Calculated properties

1. triclinic CdGaAlSSe$_3$ (P1), -2% biaxial strain in the (001) plane: r2SCAN lowest Γ-point phonon frequency excluding acoustic modes (imaginary reported as negative) 66.21 cm-1
2. tetragonal scandium palladium antimonide ScPd$_2$Sb (I4/mmm): PBEsol (remark: doubtful) basal-plane ρ$_e$-ph at 300 K 82.39 μΩ cm, c-axis electron-phonon resistivity at 300 K 64.99 μΩ cm, electron-phonon coupling strength λ 0.227, average distance an electron travels between collisions at 300 K 9.148 nm
3. Ca2Zn3O5 (R-3m): PBEsol (remark: without LO-TO splitting) maximum zone-center phonon frequency (no LO-TO splitting) 563 cm-1
4. CsAuF6 (R-3m), -0.5% biaxial strain in the (0001) plane: HSE06 calculated bandgap energy 4.75 eV